First-principles data

r2SCAN+rVV10 run on antipolar orthorhombic (Pbca) ZrO2 doped with 6.25 cat.% Ca, charge-compensated by oxygen vacancies on 3.12% of the O sites, film constrained in plane to the (001) net of the polar phase, biaxially strained by 0%, own lowest-energy orientation, alloy modeled by one Zr30Ca2O62 SQS finished: effective coordination number of Ca = 5.8, mean bond length of Ca = 2.312 Å, effective coordination number of Zr = 6.6, mean bond length of Zr = 2.142 Å, effective coordination number of O = 3.4, mean bond length of O = 2.145 Å